Calculated properties

Crystal  Symmetry  Case  Method  Calculated band gap [eV]  experiment
hexagonal KCuSe  No. 194  -  DFT-HSE06  1.37  -
Ag4In4Se5S3  P1  -  sX-LDA  1.16  -
rhombohedral Cu4GeTe5  No. 166  at the lattice parameters of Sn4GeTe5  DFT-r2SCAN  0.00  -
monoclinic Ga3AlN3Sb  No. 6  -  r²SCAN+D4  0.00  -
monoclinic MgSbTe2I  No. 12  -  DFT-HSE06  1.75  -
MnCo4Al5  P4/mmm  on the lattice of MnCo4Ga5  DFT-PBEsol  0.00  -
6R-TaSe2  R3m  at 1.5 GPa  optB88-vdW  0.00  TaSe2 (2H, P63/mmc) at ambient pressure: band gap = 0 eV (a metal, no gap)
tetragonal NiCo2Al3  No. 139  -  DFT-PBEsol  0.00  -
monoclinic C4H3BrN2  No. 14  P = 4 GPa  rVV10  2.72  -
orthorhombic Na2UF6  No. 71  -  DFT-HSE06  3.51  -
monoclinic C16H6F4N2O2  No. 14  P = 2 GPa  HSE06+D3(BJ)  1.68  -
La2Ru2Al2C  C2/m  -  HSE03  0.00  -